Relaxed structures from a DFT study of an O dangling bond (backed by two Hf) near the interface of amorphous HfO2 on monolayer MoS2

They can include metastable forms and reference structures, such as a clean host or a free molecule. Learned potentials proposed many of the starting structures, and made any amorphous part.

A reaction's end (H10Hf46Mo16O96S32), relaxed in r2SCAN+rVV10:
200
Lattice="12.6898 0 0 0 10.9897 0 0 0 19.6023" pbc="T T T"
S 1.409 1.382 1.525
S 4.553 1.39 1.534
S 7.721 1.387 1.491
S 10.93 1.392 1.514
S 6.134 4.127 1.508
S 9.338 4.115 1.495
S 12.523 4.113 1.501
S 1.419 6.877 1.499
S 4.543 6.899 1.547
S 7.723 6.88 1.481
S 10.927 6.864 1.455
S 3.001 9.643 1.519
S 6.142 9.641 1.535
S 12.533 9.637 1.471
S 9.335 9.655 1.492
S 2.982 4.126 1.552
Mo 9.32 0.483 3.047
Mo 7.739 3.221 3.046
Mo 9.326 5.965 3.022
Mo 12.513 5.959 3.036
Mo 7.739 8.71 3.044
Mo 10.939 8.704 3.006
Mo 2.978 0.47 3.098
Mo 6.151 0.477 3.082
Mo 12.505 0.457 3.065
Mo 1.397 3.208 3.096
Mo 4.571 3.216 3.096
Mo 10.924 3.224 3.068
Mo 2.982 5.964 3.093
Mo 6.151 5.966 3.058
Mo 1.408 8.708 3.052
Mo 4.571 8.72 3.095
S 1.369 1.365 4.638
S 7.742 1.401 4.619
S 10.893 1.381 4.618
S 6.174 4.143 4.623
S 9.325 4.151 4.604
S 12.497 4.154 4.625
S 1.388 6.881 4.625
S 4.583 6.878 4.642
S 7.748 6.88 4.59
S 10.915 6.874 4.553
S 2.972 9.617 4.644
S 6.177 9.627 4.642
S 9.35 9.605 4.553
S 12.506 9.598 4.586
S 4.569 1.384 4.656
S 2.989 4.134 4.662
H 9.021 10.107 6.678
H 9.313 7.618 6.766
H 11.289 7.472 6.927
O 2.459 2.048 7.216
H 9.003 3.417 7.154
O 12.028 2.589 7.335
O 12.158 7.53 7.346
O 11.867 10.668 7.254
O 9.117 10.794 7.347
H 6.261 5.443 7.427
H 9.481 7.246 7.393
Hf 10.695 1.201 7.543
O 1.559 4.774 7.602
O 6.677 6.315 7.553
O 3.609 6.635 7.617
O 5.296 3.888 7.776
O 4.277 9.807 7.817
O 8.924 2.819 7.917
O 1.875 9.789 7.961
Hf 3.067 0.529 8.315
O 5.136 1.104 8.256
Hf 1.008 2.864 8.335
Hf 3.562 4.74 8.258
O 10.978 5.013 8.35
Hf 12.632 9.301 8.401
O 7.525 8.988 8.488
Hf 0.072 5.834 8.564
Hf 3.225 8.23 8.634
Hf 6.559 2.602 8.652
Hf 5.946 10.227 8.847
O 1.271 7.518 9.069
O 7.471 0.686 9.243
O 1.008 1.119 9.29
Hf 7.158 7.056 9.267
O 10.445 0.717 9.439
O 9.066 6.428 9.448
O 10.674 8.844 9.404
Hf 9.071 10.063 9.404
O 2.949 3.204 9.569
O 7.44 4.404 9.556
Hf 9.575 4.4 9.618
O 5.258 8.092 9.575
O 0.562 4.267 9.898
O 3.667 5.564 10.144
O 3.136 0.186 10.318
O 12.162 6.554 10.445
O 0.409 9.713 10.357
O 5.917 2.545 10.518
O 11.098 3.194 10.575
O 3.026 8.301 10.769
O 5.76 10.584 10.78
Hf 10.186 7.356 10.946
O 8.413 8.547 10.851
O 8.535 2.66 11.008
O 6.463 6.232 11.094
Hf 1.135 0.527 11.186
Hf 0.847 7.945 11.177
Hf 10.286 1.572 11.32
Hf 4.578 6.972 11.304
O 8.851 10.939 11.311
Hf 7.079 1.074 11.423
Hf 2.905 4.003 11.431
O 10.233 5.34 11.386
Hf 6.811 4.17 11.552
Hf 12.176 4.68 11.633
Hf 4.005 10.193 11.855
O 1.486 5.445 11.959
O 1.759 2.311 12.084
O 11.614 8.274 12.132
O 12.022 0.766 12.202
O 4.848 4.271 12.268
O 5.211 8.61 12.483
O 2.041 10.252 12.488
Hf 8.238 9.309 12.763
O 6.83 2.446 13.034
O 8.17 4.69 13.025
O 9.259 7.403 12.989
O 1.483 7.895 13.036
O 4.507 0.626 13.056
O 3.732 6.565 13.148
O 7.113 10.892 13.179
O 9.786 1.701 13.3
O 12.286 3.586 13.365
O 9.934 9.843 13.523
O 12.175 6.16 13.645
O 2.76 4.034 13.675
Hf 1.767 6.082 13.989
Hf 11.162 0.366 14.142
Hf 1.304 2.604 14.137
Hf 11.041 7.95 14.064
O 6.002 5.968 14.19
Hf 8.516 3.029 14.277
Hf 5.013 7.767 14.335
Hf 5.876 0.898 14.448
Hf 4.619 4.481 14.438
Hf 8.037 6.297 14.387
O 7.171 8.331 14.392
Hf 1.585 9.463 14.383
O 12.235 9.596 14.56
O 1.689 0.55 14.666
O 3.54 9.113 14.837
O 4.769 2.517 15.128
O 9.978 6.178 15.129
Hf 11.549 4.79 15.166
O 12.427 1.772 15.348
O 0.918 4.574 15.319
O 1.356 7.544 15.38
O 7.507 1.802 15.534
O 10.168 3.282 15.459
O 7.793 4.539 15.504
O 3.415 5.831 15.476
O 5.694 10.311 15.665
O 10.165 0.548 15.814
O 9.897 8.726 15.876
O 2.246 2.606 16.106
O 11.97 6.576 16.392
O 5.232 7.812 16.363
O 7.834 6.939 16.467
O 5.272 4.514 16.597
Hf 7.073 8.906 16.587
O 1.624 9.687 16.646
Hf 1.261 0.731 16.715
Hf 3.882 9.526 16.847
Hf 11.206 2.104 17.037
Hf 4.216 2.475 17.092
Hf 10.15 7.123 17.101
O 11.814 4.107 17.156
Hf 0.805 7.746 17.243
O 8.062 10.545 17.166
O 3.326 0.543 17.294
Hf 1.207 3.999 17.289
Hf 7.184 5.081 17.321
O 12.055 0.135 17.41
Hf 3.788 6.003 17.442
Hf 10.24 10.198 17.358
Hf 7.73 1.569 17.503
O 1.604 5.94 17.844
O 3.052 7.928 17.802
O 5.783 1.585 17.913
O 11.579 8.478 17.932
O 0.525 2.229 18.01
O 3.231 4.015 18.047
O 7.813 3.451 18.142
O 5.639 9.449 18.141
O 9.73 1.291 18.195
O 9.156 5.669 18.219
O 8.915 8.514 18.24
O 5.661 6.113 18.504
H 5.834 10.316 18.527
H 9.533 4.879 18.624
H 5.823 6.931 18.99
H 8.778 8.331 19.175

A reaction's end (H10Hf46Mo16O96S32), relaxed in r2SCAN+rVV10:
200
Lattice="12.6898 0 0 0 10.9897 0 0 0 19.6023" pbc="T T T"
S 1.409 1.388 1.523
S 4.553 1.396 1.533
S 7.72 1.393 1.49
S 10.929 1.398 1.513
S 6.134 4.133 1.507
S 9.338 4.12 1.494
S 12.523 4.119 1.5
S 1.419 6.883 1.498
S 4.543 6.905 1.545
S 7.723 6.885 1.479
S 10.927 6.869 1.454
S 3.001 9.649 1.517
S 6.141 9.647 1.534
S 12.533 9.643 1.469
S 9.335 9.661 1.489
S 2.982 4.132 1.551
Mo 9.32 0.488 3.045
Mo 7.739 3.227 3.046
Mo 9.326 5.97 3.021
Mo 12.513 5.965 3.034
Mo 1.408 8.713 3.05
Mo 7.739 8.715 3.042
Mo 10.939 8.71 3.004
Mo 2.978 0.476 3.096
Mo 6.151 0.482 3.081
Mo 12.505 0.462 3.063
Mo 1.397 3.213 3.095
Mo 4.571 3.222 3.095
Mo 10.924 3.23 3.067
Mo 2.982 5.97 3.091
Mo 6.151 5.971 3.057
Mo 4.571 8.726 3.094
S 1.369 1.371 4.636
S 7.742 1.406 4.618
S 10.893 1.386 4.616
S 6.173 4.149 4.622
S 9.325 4.157 4.603
S 12.497 4.159 4.624
S 1.388 6.886 4.623
S 4.583 6.884 4.641
S 7.747 6.886 4.589
S 10.915 6.88 4.551
S 2.972 9.623 4.642
S 6.176 9.632 4.64
S 9.349 9.61 4.551
S 12.505 9.603 4.583
S 4.569 1.39 4.655
S 2.989 4.139 4.661
H 9.022 10.108 6.676
H 9.309 7.609 6.77
H 11.293 7.47 6.921
O 2.459 2.045 7.216
H 9.005 3.416 7.155
O 12.029 2.587 7.335
O 12.16 7.527 7.344
O 11.866 10.665 7.253
O 9.116 10.795 7.347
H 6.263 5.44 7.426
H 9.486 7.237 7.395
Hf 10.695 1.199 7.543
O 1.56 4.771 7.602
O 6.679 6.311 7.551
O 3.609 6.632 7.616
O 5.296 3.885 7.775
O 4.277 9.804 7.816
O 8.926 2.816 7.917
O 1.875 9.786 7.96
Hf 3.067 0.526 8.315
O 5.135 1.101 8.256
Hf 1.01 2.861 8.334
Hf 3.563 4.738 8.258
O 10.978 5.011 8.349
Hf 12.632 9.298 8.4
O 7.525 8.986 8.487
Hf 0.072 5.832 8.563
Hf 3.225 8.227 8.634
Hf 6.559 2.599 8.652
Hf 5.946 10.224 8.846
O 1.272 7.515 9.069
O 7.471 0.683 9.243
O 1.008 1.116 9.289
Hf 7.158 7.053 9.266
O 10.445 0.715 9.439
O 9.066 6.424 9.449
O 10.675 8.841 9.404
Hf 9.071 10.06 9.403
O 2.95 3.201 9.568
O 7.44 4.4 9.556
Hf 9.576 4.397 9.618
O 5.259 8.09 9.574
O 0.562 4.264 9.897
O 3.668 5.561 10.143
O 3.136 0.183 10.318
O 12.162 6.551 10.444
O 0.409 9.71 10.356
O 5.917 2.542 10.518
O 11.099 3.191 10.575
O 3.027 8.298 10.768
O 5.76 10.581 10.78
Hf 10.186 7.353 10.945
O 8.414 8.544 10.85
O 8.535 2.657 11.009
O 6.463 6.229 11.093
Hf 1.135 0.524 11.186
Hf 0.847 7.942 11.177
Hf 10.287 1.569 11.32
Hf 4.579 6.969 11.303
O 8.851 10.936 11.31
Hf 7.079 1.071 11.422
Hf 2.905 4 11.43
O 10.234 5.338 11.386
Hf 6.811 4.167 11.551
Hf 12.176 4.677 11.632
Hf 4.006 10.19 11.855
O 1.486 5.441 11.959
O 1.759 2.308 12.084
O 11.614 8.271 12.131
O 12.022 0.763 12.201
O 4.848 4.268 12.268
O 5.211 8.607 12.483
O 2.041 10.249 12.487
Hf 8.239 9.306 12.762
O 6.83 2.443 13.034
O 8.17 4.687 13.025
O 9.259 7.4 12.988
O 1.484 7.892 13.036
O 4.507 0.623 13.056
O 3.732 6.562 13.147
O 7.113 10.889 13.179
O 9.786 1.698 13.3
O 12.287 3.583 13.365
O 9.934 9.84 13.523
O 12.176 6.158 13.645
O 2.76 4.031 13.675
Hf 1.767 6.079 13.988
Hf 11.162 0.363 14.142
Hf 1.304 2.601 14.137
Hf 11.041 7.947 14.063
O 6.002 5.965 14.189
Hf 8.516 3.026 14.277
Hf 5.013 7.764 14.334
Hf 5.876 0.895 14.447
Hf 4.619 4.478 14.438
Hf 8.037 6.294 14.386
O 7.172 8.328 14.391
Hf 1.585 9.46 14.383
O 12.235 9.593 14.559
O 1.689 0.547 14.666
O 3.54 9.11 14.837
O 4.769 2.514 15.128
O 9.979 6.176 15.129
Hf 11.55 4.787 15.166
O 12.427 1.768 15.348
O 0.919 4.571 15.319
O 1.356 7.541 15.38
O 7.507 1.799 15.534
O 10.168 3.279 15.459
O 7.794 4.536 15.504
O 3.416 5.828 15.475
O 5.694 10.309 15.665
O 10.165 0.545 15.814
O 9.897 8.723 15.876
O 2.246 2.603 16.105
O 11.97 6.572 16.393
O 5.232 7.809 16.362
O 7.834 6.936 16.467
O 5.272 4.511 16.597
Hf 7.074 8.903 16.586
O 1.625 9.684 16.645
Hf 1.261 0.728 16.715
Hf 3.883 9.523 16.846
Hf 11.206 2.101 17.037
Hf 4.216 2.472 17.091
Hf 10.151 7.121 17.1
O 11.814 4.104 17.156
Hf 0.806 7.743 17.242
O 8.062 10.542 17.166
O 3.326 0.54 17.294
Hf 1.207 3.996 17.288
Hf 7.184 5.079 17.321
O 12.055 0.132 17.41
Hf 3.788 6 17.441
Hf 10.24 10.195 17.358
Hf 7.73 1.566 17.503
O 1.605 5.937 17.843
O 3.052 7.925 17.801
O 5.784 1.582 17.913
O 11.58 8.475 17.931
O 0.525 2.225 18.01
O 3.231 4.012 18.047
O 7.813 3.448 18.142
O 5.64 9.444 18.14
O 9.73 1.288 18.195
O 9.156 5.666 18.218
O 8.916 8.511 18.24
O 5.661 6.111 18.504
H 5.836 10.311 18.527
H 9.533 4.876 18.624
H 5.822 6.931 18.987
H 8.78 8.325 19.175

A reaction's end (H10Hf46Mo16O96S32), relaxed in HSE06+D3(BJ):
200
Lattice="12.6898 0 0 0 10.9897 0 0 0 19.6023" pbc="T T T"
S 1.351 1.362 1.545
S 7.675 1.368 1.523
S 10.874 1.374 1.548
S 6.088 4.109 1.532
S 9.287 4.102 1.527
S 12.466 4.096 1.526
S 10.873 6.85 1.493
S 1.363 6.859 1.52
S 7.676 6.864 1.514
S 2.946 9.623 1.537
S 9.278 9.632 1.535
S 12.473 9.621 1.503
S 4.503 1.369 1.55
S 2.928 4.105 1.563
S 4.496 6.879 1.562
S 6.092 9.619 1.556
Mo 9.275 5.948 3.038
Mo 12.462 5.941 3.042
Mo 10.886 8.687 3.026
Mo 12.455 0.44 3.074
Mo 2.926 0.452 3.093
Mo 6.098 0.456 3.083
Mo 9.268 0.464 3.063
Mo 1.345 3.189 3.092
Mo 4.518 3.197 3.089
Mo 7.687 3.203 3.055
Mo 10.872 3.208 3.077
Mo 2.93 5.944 3.084
Mo 6.1 5.947 3.062
Mo 1.354 8.69 3.053
Mo 4.517 8.701 3.091
Mo 7.683 8.69 3.058
S 10.869 6.855 4.549
S 1.326 1.351 4.619
S 4.516 1.367 4.629
S 7.684 1.382 4.605
S 10.847 1.366 4.606
S 2.937 4.115 4.631
S 6.115 4.122 4.604
S 9.272 4.132 4.595
S 12.451 4.136 4.607
S 1.341 6.862 4.601
S 4.525 6.859 4.617
S 7.691 6.859 4.584
S 2.92 9.6 4.619
S 6.115 9.609 4.624
S 9.292 9.587 4.552
S 12.459 9.582 4.575
H 9.311 7.601 6.745
H 9.046 10.123 6.672
H 11.29 7.475 6.928
H 9.01 3.422 7.143
O 2.459 2.048 7.217
O 12.035 2.59 7.338
O 12.158 7.54 7.338
O 11.869 10.675 7.252
O 9.127 10.8 7.347
H 9.484 7.23 7.37
Hf 10.704 1.207 7.543
H 6.269 5.451 7.461
O 1.571 4.784 7.614
O 6.694 6.315 7.573
O 3.607 6.642 7.646
O 5.302 3.906 7.802
O 4.278 9.823 7.825
O 8.937 2.83 7.904
O 1.877 9.801 7.955
Hf 3.065 0.539 8.316
O 5.141 1.115 8.259
Hf 1.017 2.876 8.331
Hf 3.57 4.753 8.288
O 10.977 5.043 8.345
Hf 12.635 9.309 8.396
O 7.527 9.009 8.499
Hf 0.076 5.846 8.565
Hf 3.222 8.251 8.631
Hf 6.561 2.613 8.663
Hf 5.948 10.248 8.849
O 1.264 7.542 9.065
O 7.473 0.695 9.248
O 1.032 1.137 9.296
Hf 7.167 7.082 9.274
O 10.446 0.725 9.438
O 10.682 8.849 9.402
Hf 9.081 10.072 9.404
O 9.064 6.434 9.46
O 2.937 3.227 9.583
O 7.466 4.382 9.57
Hf 9.593 4.414 9.614
O 5.265 8.105 9.575
O 0.529 4.274 9.876
O 3.692 5.551 10.177
O 3.145 0.188 10.321
O 0.414 9.732 10.35
O 5.932 2.549 10.53
O 12.187 6.563 10.452
O 11.089 3.204 10.586
O 3.032 8.303 10.753
O 5.768 10.589 10.781
Hf 10.202 7.362 10.94
O 8.435 8.554 10.856
O 8.539 2.651 11.034
O 6.461 6.229 11.08
Hf 1.153 0.536 11.187
Hf 0.854 7.972 11.175
Hf 10.292 1.576 11.323
Hf 4.588 6.993 11.296
O 8.86 10.941 11.311
Hf 7.09 1.076 11.429
O 10.254 5.355 11.378
Hf 2.948 3.993 11.463
Hf 6.832 4.168 11.563
Hf 12.191 4.683 11.63
Hf 4.021 10.211 11.861
O 1.504 5.405 11.968
O 1.788 2.306 12.098
O 11.628 8.277 12.125
O 12.035 0.778 12.195
O 4.882 4.245 12.3
O 5.199 8.614 12.489
O 2.053 10.248 12.481
Hf 8.264 9.315 12.766
O 6.856 2.441 13.046
O 8.184 4.694 13.039
O 9.276 7.414 12.992
O 1.51 7.886 13.025
O 4.536 0.64 13.052
O 3.758 6.548 13.14
O 7.126 10.888 13.176
O 9.809 1.706 13.302
O 12.311 3.595 13.365
O 9.956 9.848 13.523
O 2.786 4.031 13.688
O 12.196 6.168 13.655
Hf 1.784 6.079 13.982
Hf 11.187 0.371 14.133
Hf 1.321 2.608 14.14
Hf 11.058 7.961 14.055
O 6.025 5.974 14.199
Hf 8.542 3.035 14.282
Hf 5.023 7.76 14.332
Hf 5.902 0.91 14.444
Hf 4.641 4.488 14.448
Hf 8.06 6.305 14.4
O 7.184 8.333 14.388
Hf 1.603 9.458 14.378
O 12.258 9.604 14.532
O 1.7 0.544 14.665
O 3.556 9.109 14.835
O 4.795 2.52 15.14
O 10.008 6.198 15.134
Hf 11.575 4.798 15.171
O 12.449 1.771 15.342
O 0.941 4.568 15.318
O 1.351 7.545 15.369
O 7.531 1.808 15.537
O 10.195 3.292 15.451
O 7.824 4.553 15.513
O 3.437 5.846 15.472
O 5.71 10.321 15.661
O 10.195 0.55 15.807
O 9.963 8.724 15.875
O 2.263 2.597 16.104
O 11.997 6.538 16.436
O 5.243 7.827 16.36
O 7.852 6.961 16.477
O 5.29 4.528 16.596
Hf 7.067 8.923 16.58
O 1.648 9.682 16.637
Hf 1.284 0.727 16.709
Hf 3.891 9.519 16.843
Hf 11.233 2.096 17.029
Hf 4.235 2.462 17.096
Hf 10.188 7.131 17.111
O 11.842 4.084 17.151
Hf 0.833 7.732 17.241
O 8.084 10.539 17.158
O 3.341 0.539 17.295
Hf 1.228 3.989 17.286
Hf 7.207 5.089 17.326
Hf 10.27 10.2 17.344
O 12.078 0.138 17.407
Hf 3.804 5.993 17.442
Hf 7.753 1.568 17.504
O 1.639 5.926 17.845
O 3.063 7.921 17.797
O 5.806 1.58 17.915
O 11.631 8.473 17.928
O 0.553 2.219 18.004
O 3.252 4.003 18.039
O 7.822 3.451 18.135
O 5.646 9.475 18.136
O 9.749 1.289 18.182
O 9.175 5.673 18.219
O 8.994 8.534 18.256
O 5.671 6.099 18.513
H 5.826 10.354 18.491
H 9.546 4.887 18.626
H 5.832 6.88 19.047
H 8.89 8.412 19.2

A reaction's end (H10Hf46Mo16O96S32), relaxed in HSE06+D3(BJ):
200
Lattice="12.6898 0 0 0 10.9897 0 0 0 19.6023" pbc="T T T"
S 1.353 1.362 1.545
S 7.676 1.368 1.524
S 10.875 1.374 1.548
S 6.089 4.109 1.532
S 9.288 4.102 1.527
S 12.467 4.097 1.526
S 1.364 6.859 1.52
S 7.677 6.864 1.514
S 10.874 6.85 1.493
S 2.947 9.623 1.537
S 9.279 9.632 1.536
S 12.474 9.621 1.504
S 4.505 1.369 1.551
S 2.929 4.105 1.563
S 4.497 6.879 1.562
S 6.093 9.619 1.556
Mo 9.276 5.949 3.038
Mo 12.463 5.941 3.042
Mo 10.887 8.687 3.026
Mo 12.456 0.44 3.074
Mo 2.927 0.452 3.093
Mo 6.1 0.456 3.083
Mo 9.269 0.464 3.063
Mo 1.346 3.19 3.092
Mo 4.519 3.197 3.09
Mo 7.688 3.203 3.055
Mo 10.873 3.208 3.077
Mo 2.931 5.944 3.084
Mo 6.101 5.947 3.063
Mo 1.355 8.69 3.054
Mo 4.518 8.701 3.092
Mo 7.684 8.69 3.058
S 10.87 6.855 4.55
S 1.327 1.351 4.619
S 4.517 1.367 4.629
S 7.685 1.382 4.606
S 10.848 1.366 4.606
S 2.938 4.115 4.631
S 6.116 4.122 4.604
S 9.273 4.132 4.595
S 12.452 4.136 4.607
S 1.343 6.862 4.601
S 4.526 6.859 4.617
S 7.693 6.859 4.584
S 2.921 9.6 4.62
S 6.116 9.609 4.624
S 9.293 9.587 4.552
S 12.46 9.582 4.576
H 9.311 7.597 6.744
H 9.046 10.125 6.671
H 11.29 7.476 6.929
H 9.01 3.423 7.142
O 2.459 2.049 7.217
O 12.035 2.592 7.338
O 12.159 7.541 7.338
O 11.869 10.676 7.252
O 9.127 10.802 7.346
H 9.485 7.232 7.372
Hf 10.704 1.208 7.542
H 6.269 5.452 7.46
O 1.571 4.785 7.613
O 6.694 6.317 7.572
O 3.607 6.644 7.645
O 5.302 3.907 7.801
O 4.278 9.824 7.825
O 8.937 2.831 7.904
O 1.878 9.803 7.955
Hf 3.065 0.54 8.316
O 5.141 1.116 8.259
Hf 1.017 2.878 8.331
Hf 3.57 4.754 8.287
O 10.978 5.044 8.345
Hf 12.635 9.311 8.396
O 7.528 9.011 8.499
Hf 0.076 5.848 8.564
Hf 3.222 8.252 8.631
Hf 6.562 2.615 8.663
Hf 5.948 10.249 8.848
O 1.264 7.544 9.065
O 7.473 0.696 9.248
O 1.032 1.139 9.296
Hf 7.167 7.083 9.273
O 10.446 0.726 9.437
O 10.682 8.851 9.401
Hf 9.081 10.073 9.403
O 9.064 6.436 9.459
O 2.937 3.228 9.583
O 7.466 4.384 9.57
Hf 9.593 4.416 9.614
O 5.265 8.107 9.575
O 0.529 4.276 9.876
O 3.692 5.552 10.177
O 3.145 0.19 10.32
O 0.414 9.733 10.35
O 5.932 2.551 10.53
O 12.187 6.565 10.452
O 11.089 3.205 10.586
O 3.033 8.305 10.753
O 5.768 10.59 10.781
Hf 10.202 7.363 10.94
O 8.436 8.556 10.856
O 8.539 2.653 11.033
O 6.461 6.231 11.079
Hf 1.153 0.538 11.187
Hf 0.854 7.973 11.175
Hf 10.292 1.577 11.323
Hf 4.588 6.994 11.295
O 8.861 10.942 11.31
Hf 7.09 1.077 11.429
O 10.254 5.356 11.378
Hf 2.948 3.995 11.462
Hf 6.833 4.169 11.562
Hf 12.191 4.685 11.63
Hf 4.021 10.213 11.861
O 1.504 5.407 11.968
O 1.788 2.308 12.098
O 11.628 8.279 12.125
O 12.035 0.78 12.195
O 4.882 4.246 12.299
O 5.199 8.615 12.489
O 2.053 10.249 12.48
Hf 8.264 9.317 12.766
O 6.857 2.442 13.046
O 8.184 4.696 13.038
O 9.276 7.415 12.992
O 1.51 7.888 13.025
O 4.536 0.641 13.052
O 3.758 6.55 13.14
O 7.126 10.89 13.175
O 9.809 1.707 13.302
O 12.311 3.597 13.364
O 9.956 9.849 13.523
O 2.786 4.032 13.688
O 12.196 6.169 13.655
Hf 1.784 6.081 13.982
Hf 11.187 0.373 14.133
Hf 1.321 2.609 14.139
Hf 11.058 7.962 14.054
O 6.025 5.975 14.199
Hf 8.543 3.037 14.282
Hf 5.023 7.762 14.332
Hf 5.902 0.911 14.444
Hf 4.641 4.489 14.447
Hf 8.06 6.307 14.4
O 7.185 8.334 14.388
Hf 1.603 9.46 14.378
O 12.259 9.605 14.532
O 1.7 0.545 14.665
O 3.557 9.111 14.835
O 4.795 2.521 15.14
O 10.008 6.2 15.134
Hf 11.575 4.8 15.171
O 12.449 1.773 15.342
O 0.942 4.57 15.318
O 1.351 7.547 15.369
O 7.531 1.81 15.536
O 10.195 3.293 15.451
O 7.824 4.555 15.513
O 3.437 5.847 15.472
O 5.71 10.322 15.66
O 10.195 0.551 15.807
O 9.964 8.726 15.875
O 2.264 2.599 16.103
O 11.997 6.539 16.436
O 5.243 7.829 16.36
O 7.852 6.962 16.477
O 5.29 4.53 16.596
Hf 7.067 8.925 16.58
O 1.648 9.684 16.637
Hf 1.284 0.728 16.709
Hf 3.891 9.52 16.843
Hf 11.234 2.098 17.029
Hf 4.235 2.463 17.095
Hf 10.188 7.133 17.111
O 11.842 4.085 17.151
Hf 0.833 7.733 17.241
O 8.085 10.541 17.158
O 3.341 0.541 17.295
Hf 1.228 3.99 17.286
Hf 7.207 5.091 17.326
Hf 10.271 10.201 17.344
O 12.078 0.14 17.407
Hf 3.804 5.994 17.442
Hf 7.753 1.57 17.503
O 1.639 5.928 17.845
O 3.063 7.922 17.797
O 5.806 1.582 17.915
O 11.631 8.475 17.928
O 0.554 2.22 18.004
O 3.252 4.005 18.039
O 7.822 3.453 18.135
O 5.646 9.477 18.135
O 9.749 1.291 18.182
O 9.175 5.674 18.219
O 8.995 8.535 18.256
O 5.671 6.101 18.512
H 5.827 10.356 18.491
H 9.546 4.888 18.625
H 5.832 6.882 19.047
H 8.89 8.414 19.2
